DFT results

With r2SCAN, we obtain for O at an interstitial site in amorphous In-Ga oxide (In:Ga = 3:1 at. ratio) (at a site where it rests at charge 0 as a peroxide ion, with O bonded to Ga at 1.95 Å, In at 2.22 Å, and O bonded to Ga at 1.93 Å, In at 2.33 Å) (remark: a learned potential made the glass; not checked against measurements, and a related check on crystals missed; the RPA puts such levels lower in energy; one site in one model) a transition level ε(0/2-) measured down from the CBM of 0.42 eV.
Calculations on O at an interstitial site in low-density amorphous InGaZnO4, ρ = 4.75 g cm⁻³ (at a site where it rests at charge 0 as a peroxide ion, with O bonded to In at 2.17 Å, In at 2.25 Å, and O bonded to Zn at 2.09 Å, In at 2.16 Å) with HSE06 (relaxed in HSE06) (remark: a learned potential made the glass; not checked against measurements, and a related check on crystals missed; the RPA puts such levels lower in energy; one site in one model; includes a lasting rearrangement of the glass) yield a transition level ε(0/2-) measured down from the CBM of 1.02 eV.